DFT results

With PBE0-D3(BJ), we obtain for the gas-phase reaction InMe2(NCO) → InMe2 + NCO an In-N bond distance to the departing ligand in the reactant complex of 2.075 Å, a total WMBO to the leaving ligand of 0.68, a relaxed stretching force constant of the bond being broken of 197 N/m, a Bader charge of the leaving ligand in the reactant of -0.72 e and an electronic dissociation energy to unrelaxed fragments of 428 kJ/mol.

Calculations on the gas-phase reaction InF3(NCMe) → InF3 + MeCN (NCMe: acetonitrile) with PBE0-D3(BJ) yield an In-N bond distance to the departing ligand in the reactant complex of 2.263 Å, a total WMBO to the leaving ligand of 0.38, a relaxed stretching force constant of the bond being broken of 91 N/m, a Bader charge of the leaving ligand in the reactant of 0.11 e and an electronic dissociation energy to unrelaxed fragments of 123 kJ/mol.

Calculations on the gas-phase reaction In(NH2) → In + NH2 with PBE0-D3(BJ) yield an In-N bond distance to the departing ligand in the reactant complex of 2.075 Å, a total WMBO to the leaving ligand of 1.01, a relaxed stretching force constant of the bond being broken of 231 N/m, a Bader charge of the leaving ligand in the reactant of -0.62 e and an electronic dissociation energy to unrelaxed fragments of 315 kJ/mol.

With PBE0-D3(BJ), we obtain for the gas-phase reaction InMe2(NHMe) → InMe2 + NHMe an In-N bond distance to the departing ligand in the reactant complex of 2.027 Å, a total WMBO to the leaving ligand of 0.96, a relaxed stretching force constant of the bond being broken of 281 N/m, a Bader charge of the leaving ligand in the reactant of -0.57 e and an electronic dissociation energy to unrelaxed fragments of 297 kJ/mol.

Calculations on the gas-phase reaction InCl3(py) → InCl3 + pyridine (py: pyridine) with PBE0-D3(BJ) yield an In-N bond distance to the departing ligand in the reactant complex of 2.254 Å, a total WMBO to the leaving ligand of 0.40, a relaxed stretching force constant of the bond being broken of 112 N/m, a Bader charge of the leaving ligand in the reactant of 0.15 e and an electronic dissociation energy to unrelaxed fragments of 161 kJ/mol.

With PBE0-D3(BJ), we obtain for the gas-phase reaction InBr3(NCMe) → InBr3 + MeCN (NCMe: acetonitrile) an In-N bond distance to the departing ligand in the reactant complex of 2.304 Å, a total WMBO to the leaving ligand of 0.35, a relaxed stretching force constant of the bond being broken of 70 N/m, a Bader charge of the leaving ligand in the reactant of 0.09 e and an electronic dissociation energy to unrelaxed fragments of 95 kJ/mol.

Calculations on the gas-phase reaction InBr3(py) → InBr3 + pyridine (py: pyridine) with PBE0-D3(BJ) yield an In-N bond distance to the departing ligand in the reactant complex of 2.266 Å, a total WMBO to the leaving ligand of 0.40, a relaxed stretching force constant of the bond being broken of 106 N/m, a Bader charge of the leaving ligand in the reactant of 0.15 e and an electronic dissociation energy to unrelaxed fragments of 152 kJ/mol.

Calculations on the gas-phase reaction InH(NMe2)2 → InH(NMe2) + NMe2 with PBE0-D3(BJ) yield an In-N bond distance to the departing ligand in the reactant complex of 2.018 Å, a total WMBO to the leaving ligand of 0.92, a relaxed stretching force constant of the bond being broken of 289 N/m, a Bader charge of the leaving ligand in the reactant of -0.54 e and an electronic dissociation energy to unrelaxed fragments of 246 kJ/mol.

With PBE0-D3(BJ), we obtain for the gas-phase reaction In(NMe2) → In + NMe2 an In-N bond distance to the departing ligand in the reactant complex of 2.089 Å, a total WMBO to the leaving ligand of 0.95, a relaxed stretching force constant of the bond being broken of 222 N/m, a Bader charge of the leaving ligand in the reactant of -0.59 e and an electronic dissociation energy to unrelaxed fragments of 254 kJ/mol.

Calculations on the gas-phase reaction In(nacnac)3 → In(nacnac)2 + nacnac (nacnac: N,N'-dimethyl-2,4-pentanediiminato) with PBE0-D3(BJ) yield an In-N bond distance to the departing ligand in the reactant complex of 2.244 Å, a total WMBO to the leaving ligand of 0.92, a Bader charge of the leaving ligand in the reactant of -0.61 e and an electronic dissociation energy to unrelaxed fragments of 394 kJ/mol.

Calculations on the gas-phase reaction InCl2(NCO) → InCl2 + NCO with PBE0-D3(BJ) yield an In-N bond distance to the departing ligand in the reactant complex of 2.006 Å, a total WMBO to the leaving ligand of 0.73, a relaxed stretching force constant of the bond being broken of 264 N/m, a Bader charge of the leaving ligand in the reactant of -0.61 e and an electronic dissociation energy to unrelaxed fragments of 345 kJ/mol.